DFT results

Fm-3m TaC(100) on F-43m SiC(110)
functional: r2SCAN+rVV10
shortest film–substrate distance: 1.53 angstrom
dipole potential step across the interface: -1.39 eV

Fm3̄m Au(111) on P3̄m1 CaCd₂P₂(0001)
functional: r2SCAN+rVV10
shortest film–substrate distance: 2.61 angstrom
dipole potential step across the interface: 1.31 eV

Fm3̄m Au(100) on Cmce Ba₂PdF₆(111), fit 2
functional: r2SCAN+rVV10
shortest film–substrate distance: 2.27 angstrom
dipole potential step across the interface: 1.14 eV

Pa3̄ RuSe₂(100) on Fd3̄m Si(100)
functional: r2SCAN+rVV10
shortest film–substrate distance: 2.30 angstrom
dipole potential step across the interface: -0.319 eV

Pnma Ir₃Si₄(100) on Pnma SrHfO₃(010)
functional: r2SCAN+rVV10
shortest film–substrate distance: 1.71 angstrom
dipole potential step across the interface: 2.17 eV

Im3̄m Fe(100) on Cmcm Sr₃Sn₂O₇(100)
functional: r2SCAN+rVV10
shortest film–substrate distance: 2.02 angstrom
dipole potential step across the interface: 2.55 eV

Fm3̄m Cu(100) on Fd3̄m Si(100), fit 3
functional: r2SCAN+rVV10
shortest film–substrate distance: 2.32 angstrom
dipole potential step across the interface: -0.295 eV

P-421m BaTe3(001) on F-43m InP(100)
functional: r2SCAN+rVV10
shortest film–substrate distance: 2.47 angstrom

I4/mmm Ba₂ZnN₂(001) on Fd3̄m Ge(100)
functional: r2SCAN+rVV10
shortest film–substrate distance: 1.97 angstrom
dipole potential step across the interface: -3.30 eV

Pm-3m NiAl(110) on I-42d AgAlTe2(103), fit 4
functional: r2SCAN+rVV10
shortest film–substrate distance: 2.35 angstrom
dipole potential step across the interface: -0.178 eV

Im3̄m Nb(110) on Im3̄ IrSb₃(110)
functional: r2SCAN+rVV10
shortest film–substrate distance: 2.66 angstrom

Fm3̄m Al(111) on P2₁/c Ba₂Bi₂O₅(100)
functional: r2SCAN+rVV10
shortest film–substrate distance: 1.83 angstrom
dipole potential step across the interface: 0.917 eV

Fm-3m Pd(100) on Cmc21 Bi2SiO5(110)
functional: r2SCAN+rVV10
shortest film–substrate distance: 2.16 angstrom
dipole potential step across the interface: 1.10 eV

Pm3̄m ThTe(111) on R3̄m NiCl₂(0001)
functional: r2SCAN+rVV10
shortest film–substrate distance: 2.80 angstrom
dipole potential step across the interface: -1.84 eV

Fm3̄m Ag(111) on R3̄m Sr₃P₂O₈(0001)
functional: r2SCAN+rVV10
shortest film–substrate distance: 3.00 angstrom
dipole potential step across the interface: 1.46 eV

Fm3̄m Pt(100) on R3̄m LiCoO₂(101̄4), fit 2
functional: r2SCAN+rVV10
shortest film–substrate distance: 2.11 angstrom
dipole potential step across the interface: 1.73 eV

Pm3̄n V₃Sn(110) on I23 Bi₁₂GeO₂₀(110)
functional: r2SCAN+rVV10
shortest film–substrate distance: 1.78 angstrom
dipole potential step across the interface: 0.392 eV

Fm3̄m Au(100) on Ia3̄ Mg₃P₂(110), fit 2
functional: r2SCAN+rVV10
shortest film–substrate distance: 2.38 angstrom
dipole potential step across the interface: 0.826 eV

Fm3̄m Pt(100) on P1̄ HfZrO₄(101) [baddeleyite (-101)]
functional: r2SCAN+rVV10
shortest film–substrate distance: 1.97 angstrom
dipole potential step across the interface: 0.874 eV

P4/nmm TaMoN(001) on F4̄3m CdS(100)
functional: r2SCAN+rVV10
shortest film–substrate distance: 2.43 angstrom
dipole potential step across the interface: -0.950 eV

Pm3̄m NdHg(100) on I4/mmm Bi₂O₂Te(112)
functional: r2SCAN+rVV10
shortest film–substrate distance: 2.60 angstrom
dipole potential step across the interface: 0.249 eV

P6₃/mmc Mg(0001) on C2/c Y₂GeO₅(201̄)
functional: r2SCAN+rVV10
shortest film–substrate distance: 2.02 angstrom
dipole potential step across the interface: 1.16 eV

I4/mmm In(110) on C2/m Y₂Si₂O₇(110)
functional: r2SCAN+rVV10
shortest film–substrate distance: 2.36 angstrom
dipole potential step across the interface: 0.443 eV

Fm3̄m Au(111) on R3̄c Al₆Ge₅(101̄1)
functional: r2SCAN+rVV10
shortest film–substrate distance: 2.47 angstrom

P63/mmc Re(10-11) on C2/c Bi2Se3O10(110)
functional: r2SCAN+rVV10
shortest film–substrate distance: 1.92 angstrom
dipole potential step across the interface: -0.0928 eV

Fm3̄m Ag(111) on P6₃/m Sr₃GaN₃(0001)
functional: r2SCAN+rVV10
shortest film–substrate distance: 2.48 angstrom
dipole potential step across the interface: 1.92 eV

Fm-3m Ca(100) on P4/nmm LaCuOS(001), fit 2
functional: r2SCAN+rVV10
shortest film–substrate distance: 2.86 angstrom
dipole potential step across the interface: -0.780 eV

Pm-3m ThTe(100) on P63/mmc MoSe2(0001)
functional: r2SCAN+rVV10
shortest film–substrate distance: 2.84 angstrom
dipole potential step across the interface: -0.727 eV

C2/m Al₂O₃(100) on Fd3̄m ZnCr₂O₄(100)
functional: r2SCAN+rVV10
shortest film–substrate distance: 1.89 angstrom
dipole potential step across the interface: 0.520 eV

Fm-3m Pd(111) on Pmn21 Cu2HgSiS4(010)
functional: r2SCAN+rVV10
shortest film–substrate distance: 2.30 angstrom
dipole potential step across the interface: 0.312 eV

P3̄m1 Ti₂O(011̄1) on F4̄3m InP(110)
functional: r2SCAN+rVV10
shortest film–substrate distance: 2.35 angstrom
dipole potential step across the interface: -0.946 eV

I4₁/amd WB(001) on I4₁md TaAs(001)
functional: r2SCAN+rVV10
shortest film–substrate distance: 2.18 angstrom
contact potential difference V_CPD: 0.289 eV